First-principles data

[PBEsol] Mg2SnGe2O8 in C2/m (remark: doubtful: the cell and its end members may not have kept one structure): energy of mixing from Mg2Ge3O8 and Mg2Sn3O8 in the C2/m structure = 18.89 meV/atom